DFT results

V_O + Cl near the interface of a-SiO2 on a-InGaZnO4 (model 2), 2.3 Å from interface 1 on the amorphous InGaZnO4 side by HISS (remark: one site in one model; shallow levels aren't counted) => stable charge across the gap of amorphous InGaZnO4 1 e